Calculated properties

1. a-SiO2 with 2.1 OSiMe3/nm² and 2.1 OH/nm², etch step (*O)3Si(OSi(CH3)3) + HF(g) + HF(g) → (*O)3SiF + HF(g) + Si(CH3)3(OH)(g) (HF replacing OSi(CH3)3, with a second HF as the proton's relay), at the Si that starts bonded to O at 1.59, O at 1.61, O at 1.65 and O at 1.65 Å, whose 1.59 Å bond breaks, 1.45 nm² cell: RPBE//r2SCAN+rVV10 (remark: not checked against measurements; one patch of a glass that a learned potential made; one site of one small amorphous model) pre-reaction coadsorption energy of the two molecules (negative values indicate binding) -0.04 eV